{"formula": "C1 Si1 Sn2 (112̄0)", "sg": "#160", "case": "3.8 Å thick layer", "xc": "r2SCAN", "surface formation energy [J/m^2]": 0.6}